compound & case & functional & remark & result \\
\hline
reaction CH3CH* + O* → CH3C* + OH* on the Ru(0001) surface & - & r2SCAN+rVV10//rev-vdW-DF2 & not checked against measurements & energy change of the surface reaction, each species adsorbed on its own 0.02 eV \\
the reaction NH3* + O* → NH2* + OH* on Mo(110) precovered with 10.7 O per nm² & 1.12 nm² cell & r2SCAN+rVV10//rev-vdW-DF2 & not checked against measurements; the layer has a lower arrangement that the search missed & energy change of the surface reaction, each species adsorbed on its own 0.13 eV \\
a-SiO2 with an OH site density of 4.1 sites/nm² & reaction O-H* + AlMe2(OiPr) → O-AlMe2* + iPrOH (AlMe2(OiPr) = isopropoxodimethylaluminium), slab cell with a surface area of 1.45 nm² & r2SCAN+rVV10 & not checked against measurements; one patch of a glass that a learned potential made; the slab has a lower form & energy change of reaction from isolated reactants to adsorbed products -2.08 eV; overall reaction energy, separated reactants to separated products -1.16 eV; desorption energy of the gaseous by-product 0.92 eV \\